TM predicts that Co8Pt (I4/mmm) has a calculated band gap of 0.00 eV.
HISS+SOC predicts that SrAu2Sn2 (P4/nmm) (on the lattice of SrAu2Zn2) has a calculated band gap of 0.00 eV.
GW (G0W0@HSE06) gives lithium potassium tungstate (KLiWO4) (I-4) a calculated band gap of 7.69 eV.
HSE06 hybrid DFT predicts that TaAgZn6 (P4/mmm) has a calculated band gap of 0.00 eV.
GLLB-SC predicts that carbon tetrafluoride phase II (2 GPa) has a calculated band gap of 16.11 eV.
HSE06+D3(BJ) gives alpha-arsenic telluride (C2/m) (+3% strain along [001], no Poisson relaxation) a calculated band gap of 0.75 eV. Experimentally, unstrained As2Te3 (monoclinic, C2/m) has a band gap of 1.0 eV (0 K).
GGA-PBEsol gives LuIrAl (P-62m) (in the UIrAl lattice) a calculated band gap of 0.00 eV.
GW (G0W0@r2SCAN) predicts that pentafluorophenylsilver (AgC6F5) (Cmcm) (applied [001]–[100] shear of +2.25%) has a calculated band gap of 5.00 eV.
HSE06+D3 gives ordered Ga0.875Al0.125Se0.625S0.375 (P3m1) a calculated band gap of 2.12 eV.
HSE06 hybrid DFT gives Ca2ZnS3 (P-3m1) a calculated band gap of 3.50 eV.
r2SCAN+rVV10 gives InB2As3 (P6_3/m) a calculated band gap of 0.00 eV.
DFT-LDA predicts that Ru3CuAl6 (P3m1) has a calculated band gap of 0.00 eV.
GGA-PBEsol predicts that ordered MnGaAl0.5In0.5 (Amm2) has a calculated band gap of 0.00 eV.
OFR2 gives NbS2 (P63/mmc) a calculated band gap of 0.00 eV. Measurements on NbS2 (phase not stated) find a band gap of 0 eV (a metal, no gap).
DFT-LDA predicts that Co2CuAl4 (I4/mmm) has a calculated band gap of 0.00 eV.
r2SCAN meta-GGA predicts that ScSbIn2O6 (R3) has a calculated band gap of 1.72 eV.
HSE06 hybrid DFT predicts that V4TiC5 (R-3m) has a calculated band gap of 0.00 eV.
B1WC predicts that tin disulfide (SnS2) (R-3m) (under uniaxial strain of +1.2% in the [1-100] direction) has a calculated band gap of 2.11 eV. In experiments on unstrained SnS2 (2H), the band gap is 2.18 eV.
HSE06 hybrid DFT gives VPt3 (P6_3/mmc) (spin polarisation off) a calculated band gap of 0.00 eV.
rMS-RPBEl predicts that Fe3ZnGe2 (P6/mmm) has a calculated band gap of 0.00 eV.
DD-PBE0 gives K2NaLaF6 (I4/m) a calculated band gap of 11.58 eV.
SOGGA predicts that Sr3CuIrO6 (C2/c) has a calculated band gap of 0.00 eV.
r2SCAN meta-GGA predicts that Y5TiZn6 (Immm) has a calculated band gap of 0.00 eV.
HSE06 hybrid DFT predicts that tin telluride (SnTe) (P2_1/m) has a calculated band gap of 0.51 eV. Experiment gives SnTe (Fm-3m) a band gap of 0.18 eV.